## alpha-stannous oxide (P4/nmm, #129), Y_Sn–Y_Sn, charge 0, atom: Y with 5 O at 2.10 to 2.26 Å, part of the defect
r2SCAN ΔSCF results
remark: such values missed their lab check, which had only other elements; less sure, as charge may have moved towards the hole
Y 3d core-level shift with respect to Y_Sn in the +1 charge state: -0.92 eV
final-state contribution to the Y 3d core-level shift relative to Y on the Sn site in charge state +1: 0.40 eV

## V_O near the SiO2/Si(110) interface, at a depth of 3.4 Å in amorphous SiO2 from interface 2, 2-fold coordinated by Si
hybrid DFT (HSE06) results
remark: one site in one model; shallow levels aren't counted
stable charge q for E_V ≤ E_F ≤ E_C of Si: 0.00 e

## reaction Sc(N(CH3)2)3* → Sc(CH3NCH2)(N(CH3)2)2* + H* on Al/Sc-terminated Al3Sc(111) precovered with 3.4 N(CH3)2 per nm², lateral cell area: 2.03 nm²
r2SCAN+rVV10//rev-vdW-DF2 results
remark: the same calculation in rev-vdW-DF2 missed its lab check on clean surfaces' barriers; the surface itself rearranges; the layer rearranges into a higher form than its reference, and a lower one may exist
TS energy vs. gas-phase reactant: -0.54 eV
transition-state destabilization relative to the clean surface, both energies referenced to the gas (positive = less stable): 1.60 eV

## conversion of aqueous [Cu(H2O)6]²⁺ to [Cu(C9H6NO)(H2O)3]⁺ with uptake of one C9H6NO⁻ and loss of 3 H2O, ligand, in any protonation state: 8-hydroxyquinolinate
r2SCAN-D4/SMD//B3LYP-D4 with 12 explicit outer waters results
remark: the same calculation in ωB97M-V/SMD missed its lab check; the method's mean absolute error on like measurements is 2.9 log units
decadic logarithm of the complexation constant at 25 °C: 14.5

## reaction Zr(CH3)* + H* → Zr* + CH4* on Al-terminated D023-ZrAl3(110)
optB88-vdW//rev-vdW-DF2 results
remark: this method puts whole depositions too far uphill
ΔE_rxn (species adsorbed separately): 0.24 eV

## t-phase HfO2 (P42/nmc) with 6.25% Ba (cation-site basis) and 3.12% compensating O vacancies (O-site basis), in-plane cell vectors of the polar phase's (111) plane scaled by +2% biaxial strain, own orientation of lowest energy, one special quasi-random Hf30Ba2O62 cell
r2SCAN+rVV10 results
remark: not checked against measurements; the tetragonal cell is distorted, and is tetragonal only on average
shortest pseudocubic lattice parameter: 5.127 Å
intermediate pseudocubic lattice parameter: 5.133 Å
longest cell edge in the pseudocubic setting: 5.267 Å

## c-indium sesquioxide, Zn_In–Ga_In, charge 0, spin 1/2, on the In site with 6 O at a mean 2.18 Å and the In site with 6 O at a mean 2.19 Å, about C1 symmetry, nucleus: O with 1 Ga at 2.12 Å and 2 In at 2.21 to 2.31 Å, with the most spin
hybrid DFT (HSE06) results
remark: a lower, rearranged state exists
¹⁷O principal hyperfine coupling constant (smallest in magnitude): 76.0 MHz
oxygen-17 hyperfine interaction tensor eigenvalue with the middle absolute value: 76.7 MHz
largest-magnitude principal value of the ¹⁷O hyperfine tensor: -299 MHz
core-polarisation term of the isotropic ¹⁷O HFCC: 109 MHz

## polar o-Hf0.5Zr0.5O2 co-doped on the cation sublattice with Y (12.5%) and Mo (6.25%), 0 GPa, Hf13Zr13Y4Mo2O64 quasirandom supercell, single configuration
DFT (LDA) results
remark: not checked against measurements
unit-cell edge length a: 5.226 Å
lattice constant b: 5.028 Å
cell length c: 5.043 Å

## layered hexagonal (held flat) GaN with Mg on 8.33% of the cation sites and Si on 8.33% of the cation sites, clamped to the wurtzite phase's (0001) plane at +2% biaxial strain, one quasi-random Ga40Mg4Si4N48 cell
HSE06 on r2SCAN+rVV10 geometries results
remark: this method missed its lab check
calculated band gap (counting any defect levels): 2.90 eV

## reaction MoO2Cl2(g) + 3/2 H2(g) + NH3(g) → MoN(s) + 2 HCl(g) + 2 H2O(g)
optB88-vdW//rev-vdW-DF2 results
remark: this method missed its lab check, putting depositions too far uphill
reaction energy from total electronic energies: 0.47 eV
reaction Gibbs energy at 200 °C with all gaseous species at partial pressures of 1 bar: 0.26 eV
reaction Gibbs energy at 300 °C with all gaseous species at partial pressures of 1 bar: 0.20 eV
reaction Gibbs energy at 400 °C with all gaseous species at partial pressures of 1 bar: 0.15 eV

## wurtzite AlN (P63mc), interstitial N, net spin 1 μB at charge -2 and 0 μB at charge -3
HISS + one-dimensional multiphonon theory with HSE06 coupling results
remark: one charge is never the lowest (negative U); such values missed their lab check badly, and real capture can be far faster
direct multiphonon electron capture cross-section at 300 K, charge state -2: 3.3e-20 cm²

## diamond-cubic Ge (Fd-3m), In on Ge's site next to N on Ge's site, at the measured lattice, charge 0, atom: N with 3 Ge at 2.06 Å and 1 In at 2.34 Å, part of the defect
DFT (r2SCAN) results
net Bader charge on N in the ground state: -1.35 e

## MgO (Fm-3m), B on Mg's site next to Ti on Mg's site, charge 0, spin 3/2, about C1 symmetry
r2SCAN on HSE06 geometries results
remark: a state with opposed spins is lower; the ground state is unsure
total boron spin population: 0.67 electrons
total magnesium spin population: 0.13 electrons
total oxygen spin population: 0.55 electrons
total titanium spin population: 1.66 electrons

## gaseous WO2H(OiPr), name: hydrido(isopropoxo)dioxotungsten
G0W0@ωB97X-D3(BJ)//ωB97X-D3(BJ) results
remark: not checked against measurements
binding energy of occupied level 19, counted from the highest, with levels of like energy grouped: 28.2 eV
binding energy of occupied level 20, counted from the highest, with levels of like energy grouped: 31.5 eV

## reactant complex of the gas-phase reaction HfCpCl3 + Si(OH)(OSiH3)3 → Hf(OH)Cl3 + Si(OSiH3)3(cyclo[CHCHCHCHCH]), singlet; second reactant: a molecular model of a lone silanol; surface modeled: silica
PBE0-D3(BJ)//ωB97X-D3(BJ) results
remark: not checked against measurements
H − H(separated reactants) at 298 K: -58.0 kJ mol⁻¹

## diffusion of the interstitial C along the coincidence interface of RhAl(110) with O-terminated α-quartz SiO2(0001), 10:6 lattice match, 0° rotation, strains of 0.9% and -1.1% in SiO2
DFT (r2SCAN) results
remark: this method missed its lab check; an idealized interface; metastable, as the host can rebuild around the defect
defect segregation energy with respect to bulk RhAl (negative = bound): -4.10 eV